Pt5Ni (space group P4/mmm), spins ferromagnetic
functional: LDA
remark: doubtful
magnetization M: 0.09 μB per atom

Fe5Co2Ni intermetallic (space group Cmm2)
functional: EAM (force field)
bulk modulus B_0: 170 GPa

scandium titanium nitride ScTi5N6 (space group C2/m)
functional: r2SCAN
E_f: -2.01 eV per atom

VTeS (space group P2/m), spins ferromagnetic
functional: r2SCAN+D3(BJ)
cell volume per atom: 21.4 A^3/atom

Ta2Cr3C2N3 (space group P3m1)
functional: r2SCAN
ρ_calc: 10.34 g/cm^3
mean distance to the closest neighbouring atom: 2.083 Å
cell parameter a: 2.825 Å
cell length c: 13.57 Å
mean distance d_avg of the 6 nearest atoms from the Cr site: 2.056 Å

molybdenum sulfide MoS2 (space group P-6m2), +1.5% biaxial strain in the (0001) plane
functional: rev-vdW-DF2
strain energy: 6.624 meV atom⁻¹
average in-plane stress (tensile positive): 3.763 GPa

barium iron fluoride Ba2FeF6 (space group I4/mmm), no spin
functional: PBEsol
cell volume per atom: 14.3 A^3/atom

ordered Na0.5Li0.5SnCl3 (space group R3)
functional: HSE06
conduction-band effective mass: 1.16 m₀